MoPd4Pt (P2/m) by DFT (r2SCAN) (remark: metallic, and in good metals electrons carry most of the heat) => Pugh ratio (K/G) 2.77, vl 4.93 km s⁻¹, transverse acoustic velocity 2.43 km s⁻¹, average elastic wave velocity vm 2.73 km s⁻¹, TD 330 K, minimum lattice thermal conductivity 0.90 W/(m K)
Mg2GeSiN4 (Pmn21) by GW (G0W0 from r2SCAN) => calculated energy gap 4.56 eV
Tl3OBr (P63/mmc) by r2SCAN+rVV10 => energy above the hull (EAH) 10 meV per atom, cohesive energy of the solid 3.06 eV per atom, crystal density 8.88 g cm⁻³, E_form (SOC) -0.698 eV per atom
NbI2Br2 (Immm) by r2SCAN+SOC => valence-band spin-splitting energy 0.00 meV, valence-band spin-splitting coefficient α 0.00 eV Å, conduction band spin-splitting energy 0.00 meV, spin-splitting strength α in the conduction band 0.00 eV Å